According to HSE06, an O vacancy near the interface of amorphous HfO2 on amorphous In2O3 (2.4 Å into the amorphous In2O3 from interface 1, at a site bonded to 4 In) (remark: one site in one model; shallow levels aren't counted; a lower structure may be missing) has a q for E_VBM ≤ EF ≤ E_CBM in a-In2O3 of 2 e.